Calculated properties

PBE predicts that the SnNi₃(0001) surface (No. 194) (10.6 Å film) has an average distance from each atom to its closest neighbor of 2.553 Å, a vertical distance between the film's topmost and bottommost nuclei of 8.857 Å and a smallest interatomic separation of 2.515 Å. PBEsol predicts that the ordered Mg₀.₄Cd₀.₆Te(112̄0) surface (No. 160) (4.6 Å film) has an average distance from each atom to its closest neighbor of 2.733 Å, a vertical distance between the film's topmost and bottommost nuclei of 2.829 Å and a smallest interatomic separation of 2.720 Å.